Calculated properties

At the r2SCAN on HSE06 geometries level, Wᵢ in hexagonal GaN (charge +1, spin 1/2, about Cs symmetry, nucleus: Ga with 4 N at 1.88 to 1.96 Å, 3.51 Å from the atom with the most spin) shows an e²qQ/h for ⁶⁹Ga of 15.4 MHz and a Voronoi spin population of the atom of 0.006 electrons.